Simulation summary

formula & case & method & remark & result \\
\hline
Y in place of Hf paired with a vacancy of O at the 180° domain wall on (110) in polar orthorhombic (Pca21) Hf0.5Zr0.5O2 & with the tetragonal pattern reversed and the polar layers in register, cations ordered in planes that alternate along c, charge +1, defect at (0, 0, 0) and (0.25, -0.25, 0.25) of the non-polar parent's cell, 3-fold O site, one defect per 74 Å² of wall, wall moving with oxygen crossing the cation plane & HSE06 on r2SCAN+rVV10 geometries & not checked against measurements; depends on the cell's width; a lower path may be missing; an upper bound; uncorrected for its images' field, which can attract the wall & E$_a$ for the wall step through the defect, easier direction 0.230 eV; E$_b$ (wall step through the defect, harder direction) 1.238 eV; highest overall energy barrier for domain-wall motion past the defect in the easier direction 1.378 eV; maximum cumulative energy rise as the domain wall passes the defect, harder direction 1.378 eV \\
Cr substituting for Ga at the 180° domain wall on (10$\bar{1}$0) in wurtzite GaN & inversion boundary IDB* with zigzag structure, defect with q = 0, periodic wall area 99 Å² per defect, wall moved without bending & HSE06 on r2SCAN+rVV10 geometries & not checked against measurements & E$_a$ for the wall step through the defect, easier direction 3.055 eV; E$_b$ (wall step through the defect, harder direction) 3.305 eV; highest overall energy barrier for domain-wall motion past the defect in the easier direction 3.695 eV; maximum cumulative energy rise as the domain wall passes the defect, harder direction 3.706 eV; barrier to domain-wall motion in the defect-free reference, same wall area 3.425 eV \\
O–H⁺ bonded proton at the (110)-plane 180° domain wall in Pca2₁ orthorhombic Hf$_{0.5}$Zr$_{0.5}$O$_2$ & in-register polar layers, opposite tetragonal pattern on each side, c-axis alternating cation layers, defect charge +1, non-polar parent-cell position (0.25, 0.75, 0.25), 3-fold-coordinated O site, 1 defect/74 Å² of wall, O traversing the cation plane during wall motion & r2SCAN on r2SCAN+rVV10 geometries & not checked against measurements; depends on the cell's width; uncorrected for its images' field, which can attract the wall & E$_a$ for the wall step through the defect, easier direction 0.181 eV; E$_b$ (wall step through the defect, harder direction) 0.273 eV; highest overall energy barrier for domain-wall motion past the defect in the easier direction 0.410 eV; maximum cumulative energy rise as the domain wall passes the defect, harder direction 0.411 eV \\
Be in place of Ga at the 180° domain wall on (21-30) in wurtzite GaN & an IDB* with a kink every 2½ cells, whose step moves those kinks, charge -1, one defect per 87 Å² of wall & HSE06 on r2SCAN+rVV10 geometries & not checked against measurements; uncorrected for its images' field, which can attract the wall & E$_a$ for the wall step through the defect, easier direction 1.083 eV; E$_b$ (wall step through the defect, harder direction) 1.084 eV; highest overall energy barrier for domain-wall motion past the defect in the easier direction 1.285 eV; maximum cumulative energy rise as the domain wall passes the defect, harder direction 1.285 eV \\
Sc-for-Zr substitution at the (010)-plane 180° ferroelectric domain wall in o-phase (Pca2_1) ZrO$_2$ & DW type: locally Pbca with tetragonal pattern inverted and no polar-layer offset, charge: -1, defect position in nonpolar parent cell: (0, 0, 0), DW area per defect: 54 Å², DW motion: O through the cation plane & r2SCAN+rVV10 & not checked against measurements; uncorrected for its images' field, which can attract the wall & E$_a$ for the wall step through the defect, easier direction 0.694 eV; E$_b$ (wall step through the defect, harder direction) 0.695 eV; highest overall energy barrier for domain-wall motion past the defect in the easier direction 0.694 eV; maximum cumulative energy rise as the domain wall passes the defect, harder direction 0.695 eV \\
Ba substituting for Al at the 180° domain wall on (11$\bar{2}$0) in wurtzite AlN & (11-20) armchair IDB, defect in the -1 charge state, 107 Å² of wall per defect, wall constrained to stay flat while moving & r2SCAN+rVV10 & not checked against measurements; uncorrected for its images' field, which can attract the wall & E$_a$ for the wall step through the defect, easier direction 2.115 eV; E$_b$ (wall step through the defect, harder direction) 2.116 eV; highest overall energy barrier for domain-wall motion past the defect in the easier direction 2.525 eV; maximum cumulative energy rise as the domain wall passes the defect, harder direction 2.525 eV \\
Sn substituting for Zn at the 180° domain wall on (21$\bar{3}$0) in wurtzite ZnO & IDB*, kink density 1 per 2.5 cells, wall displacement via kink migration, charge +2, wall coverage one defect per 89 Å² & r2SCAN+rVV10 & not checked against measurements; uncorrected for its images' field, which can attract the wall & E$_a$ for the wall step through the defect, easier direction 0.127 eV; E$_b$ (wall step through the defect, harder direction) 0.131 eV; highest overall energy barrier for domain-wall motion past the defect in the easier direction 0.794 eV; maximum cumulative energy rise as the domain wall passes the defect, harder direction 0.806 eV \\